ZnMnO2 (11-20) (No. 187), 5.3 Å thick layer; WC (remark: not the ground state); electronic DOS in a window of about ±0.2 eV centered on the Fermi energy: 0.173 states/eV per atom; near-EF spin polarization: 68.40 %; largest local magnetic moment (spin contribution): 4.565 μB
Au2Sc, (001) thin film, about 13 Å thick, with copper in place of the outermost gold; GGA-PBE (remark: doubtful); electronic DOS in a window of about ±0.2 eV centered on the Fermi energy: 0.677 states/eV per atom
A7 Sb (0001), 18.4 Å thick layer; r²SCAN; electronic DOS in a window of about ±0.2 eV centered on the Fermi energy: 0.094 states/eV per atom
TaNb2CN2 (110) (No. 107), 8.8 Å thick layer; GGA-PBEsol; electronic DOS in a window of about ±0.2 eV centered on the Fermi energy: 0.439 states/eV per atom
FeNiB2 (Amm2), (010) surface, 8.6 Å film; GGA-PBEsol; electronic DOS in a window of about ±0.2 eV centered on the Fermi energy: 0.571 states/eV per atom; near-EF spin polarization: -24.14 %; largest local magnetic moment (spin contribution): 1.677 μB
Au (111), 7.2 Å thick layer; LDA; electronic DOS in a window of about ±0.2 eV centered on the Fermi energy: 0.331 states/eV per atom
FeB-type TiSi (100), 9.6 Å thick layer; LDA; electronic DOS in a window of about ±0.2 eV centered on the Fermi energy: 0.561 states/eV per atom
Pd2Co2Fe (001) (No. 12), 10.4 Å thick layer; LDA; electronic DOS in a window of about ±0.2 eV centered on the Fermi energy: 1.013 states/eV per atom; near-EF spin polarization: -70.89 %; largest local magnetic moment (spin contribution): 2.846 μB
SnPbSe2Te (No. 160), ultrathin sheet, 1 monolayer; optB86b-vdW; electronic DOS in a window of about ±0.2 eV centered on the Fermi energy: 0.483 states/eV per atom
SnCuNi2 (No. 40); GGA-PBEsol; electronic DOS in a window of about ±0.2 eV centered on the Fermi energy: 0.585 states/eV per atom
NiPtGeSi (010) (No. 11), 7.2 Å thick layer; r²SCAN; electronic DOS in a window of about ±0.2 eV centered on the Fermi energy: 0.509 states/eV per atom
In2BAs3 (No. 44); GGA-PBEsol; electronic DOS in a window of about ±0.2 eV centered on the Fermi energy: 0.032 states/eV per atom